DFT results

With DFT-HSE06, we obtain for a Pt–B defect pair (Pt_Si–B_Si) in Si-I (remark: shallow levels aren't counted) a maximum stable charge of 1 e and a most negative stable charge state of -1 e.